When MgAu2Ga (P63/mmc) is calculated with PBEsol + SOC, the ħω_ph at 50% of cumulative ρ(77 K) is 8.3 meV.